First-principles data

Crystal & Space group & System & Functional & Remark & Result \\
\hline
AlN & F-43m, no. 216 & twin lamella three spacings thick on (111), both faces together, repeated every 53 Å & TASK on r2SCAN geometries & not checked against measurements & calculated BGN 0.161 eV; valence band maximum relative to that of the perfect crystal 0.144 eV; E_CBM − E_CBM(perfect crystal) -0.017 eV \\
SiC & P63mc, no. 186 & double Shockley stacking fault (6,2) on (0001), 4H polytype, Zhdanov numbers counted towards the Si face, repeated every 50 Å & r²SCAN & not checked against measurements & calculated BGN 0.673 eV; valence band maximum relative to that of the perfect crystal 0.040 eV; E_CBM − E_CBM(perfect crystal) -0.633 eV \\
CdTe & F-43m, no. 216 & antiphase boundary on (110), after sliding sideways from the ideal structure, under 2% compressive biaxial strain in the plane, repeated every 31 Å & TASK on r2SCAN geometries & not checked against measurements & calculated BGN 0.922 eV; valence band maximum relative to that of the perfect crystal 0.416 eV; E_CBM − E_CBM(perfect crystal) -0.506 eV \\
ZnO & P63mc, no. 186 & I1 stacking fault on (0001), under 2% compressive biaxial strain in the plane, repeated every 51 Å & HSE06 on r2SCAN geometries & not checked against measurements & calculated BGN 0.014 eV; valence band maximum relative to that of the perfect crystal 0.007 eV; E_CBM − E_CBM(perfect crystal) -0.008 eV; calculated E_g without the fault 2.523 eV \\
GaN & P63mc, no. 186 & inversion domain boundary of the type IDB* on (11-20), repeated every 30 Å & r²SCAN & not checked against measurements; a shift away from the gap comes only from the repetition & calculated BGN -0.007 eV; valence band maximum relative to that of the perfect crystal 0.009 eV; E_CBM − E_CBM(perfect crystal) 0.016 eV \\
GaSb & F-43m, no. 216 & shifted antiphase boundary on (110), after sliding sideways from the ideal structure, repeated every 30 Å & TASK on r2SCAN geometries & not checked against measurements; a shift away from the gap comes only from the repetition & calculated BGN 0.116 eV; valence band maximum relative to that of the perfect crystal 0.143 eV; E_CBM − E_CBM(perfect crystal) 0.027 eV \\
CdS & P63mc, no. 186 & I1 stacking fault on (0001), under 3% tensile strain along the plane's normal, counting the work against that constant stress, repeated every 52 Å & TASK on r2SCAN geometries & not checked against measurements & calculated BGN 0.009 eV; valence band maximum relative to that of the perfect crystal 0.002 eV; E_CBM − E_CBM(perfect crystal) -0.007 eV \\
ZnS & P63mc, no. 186 & extrinsic stacking fault on (0001), repeated every 53 Å & HSE06 on r2SCAN geometries & a shift away from the gap comes only from the repetition & calculated BGN 0.018 eV; valence band maximum relative to that of the perfect crystal -0.001 eV; E_CBM − E_CBM(perfect crystal) -0.020 eV \\